Calculated properties

Calculations on gaseous C2N2⁺ (doublet, cation of: cyanogen) with ωB97X-D3(BJ) yield a Hirshfeld charge on each N atom of 0.19 e, a Hirshfeld charge on each C atom of 0.31 e, a Hirshfeld spin population on each N atom of 0.44 and a Hirshfeld spin population on each C atom of 0.06.